* MoTaTiW (space group Pmmn, orthorhombic): r2SCAN cell volume per atom 16.4 A^3/atom